First-principles data

* the reaction Si2H6* → 2 SiH3* on Ru(0001) precovered with 11.8 F per nm², 1.02 nm² cell: RPBE//rev-vdW-DF2 (remark: not checked against measurements; it may split as it lands; an adsorbed state may be short-lived) surface reaction energy ΔE, each adsorbate in its own cell -0.29 eV
* surface reaction OC(O)CCO_ads → CC(O)O_ads + CO_ads over Ir(100): r²SCAN+rVV10//rev-vdW-DF2 (remark: not checked against measurements) surface reaction energy ΔE, each adsorbate in its own cell -0.98 eV
* AlCl4* → AlCl3* + Cl* on Al/Ru-terminated RuAl(110): RPBE//rev-vdW-DF2 (remark: this method puts whole depositions too far uphill) surface reaction energy ΔE, each adsorbate in its own cell -0.41 eV
* α-cristobalite SiO2 cut along the (101) plane and hydroxylated to 4.9 Q³ Si–OH groups per nm², etch step (*O)2(*S)SiF + HF(g) + NH3(g) → (*O)2SiF2 + *SH + NH3(g) (HF breaking the Si-S back bond, with NH3 as the proton's relay; S in place of one of the site's O neighbours), 1.63 nm² cell: r²SCAN+rVV10 (remark: not checked against measurements) ΣE(isolated products) − ΣE(isolated reactants) -0.17 eV, rxn energy (sep. reactants → sep. products, best site found) -0.22 eV, energy of reaction from infinitely separated reactants to surface-bound products prior to desorption -0.94 eV, desorption energy E_des of the volatile product 0.77 eV
* surface reaction cyclo[CH2CH2CH2CH2CH]* -> cyclo[CH2CH2CH2CHCH]* + H* on the (001) face of η2-CuAl, Al/Cu-terminated, in the b < c < a setting: rev-vdW-DF2 (remark: not checked against measurements) surface reaction energy ΔE, each adsorbate in its own cell 0.16 eV